SCAN run on Co3PtSi4 (cobalt platinum silicide) (R3, rhombohedral) finished: calculated bandgap energy = 0.00 eV
GGA-PBE run on HfVSe4 (hafnium vanadium selenide) (Pc, monoclinic) finished: calculated bandgap energy = 0.00 eV
B3LYP run on CsLuSn2O6 (cesium lutetium tin oxide) (Amm2, orthorhombic), at p = 1.5 GPa finished: calculated bandgap energy = 2.95 eV
PBE0@PBE run on In2GaAlSb4 (Pmm2), +2% uniaxial strain along [010] finished: calculated bandgap energy = 1.43 eV